r²SCAN predicts that NaTe2O6 (space group C2/m) has a net magnetic moment μ of 0.0 μB per atom.
r²SCAN predicts that β-NbO(PO₄) (space group #62) has a net magnetic moment μ of 0.0 μB per atom.
r²SCAN predicts that RbNaBeI4 (space group Pnma) has a net magnetic moment μ of 0.0 μB per atom.
r²SCAN+rVV10 gives the magnesium arsenide MgAs (space group #216) (remark: the magnetic order is undecided) a net magnetic moment μ of 0.2 μB per atom.
r²SCAN+rVV10 predicts that Hf₂In₃CCl₂ (space group #164) has a net magnetic moment μ of 0.0 μB per atom.
r²SCAN predicts that Ta6PtSn (space group Pm-3) (remark: the magnetic order is undecided) has a net magnetic moment μ of 0.1 μB per atom.
r²SCAN predicts that the lutetium telluride LuTe (space group #194) has a net magnetic moment μ of 0.0 μB per atom.
rev-vdW-DF2 gives CaHI (space group #129) a net magnetic moment μ of 0.0 μB per atom.
r²SCAN gives ErNbO4 (space group I41/a) (remark: 4f moments left out) a net magnetic moment μ of 0.0 μB per atom.
r²SCAN+rVV10 predicts that Rb₃BaSbTe (space group #187) has a net magnetic moment μ of 0.0 μB per atom.
r²SCAN predicts that SmTcPO (space group #129) (remark: 4f moments left out) has a net magnetic moment μ of 0.0 μB per atom.
r²SCAN gives the strontium manganese nitride SrMn₂N₂ (space group #139) a net magnetic moment μ of 0.0 μB per atom.
r²SCAN predicts that Nb₆B₂C (space group #162) has a net magnetic moment μ of 0.0 μB per atom.
r²SCAN predicts that Mg5CuAg3 (space group P-31m) has a net magnetic moment μ of 0.0 μB per atom.
r²SCAN predicts that TmTl6 (space group Fm-3m) (remark: 4f moments left out) has a net magnetic moment μ of 0.0 μB per atom.
PBE predicts that the scandium ruthenium antimonide ScRuSb (space group #62) has a net magnetic moment μ of 0.0 μB per atom.